Simulation summary

[DFT (PBEsol)] NiAu2Sb6 [P-31m]: electronic density of states near the Fermi level (within about 0.4 eV) = 0.429 states/eV per atom
[DFT (r2SCAN)] Ba2Pd4Sn3Bi [No. 115], Mg_Sn defect (4-fold site), 1 in 9: electronic density of states near the Fermi level (within about 0.4 eV) = 0.496 states/eV per atom